Calculated properties

La2 P1 Te1 [R-3m], (10-14) slab by PBE -> workfunction 2.94 eV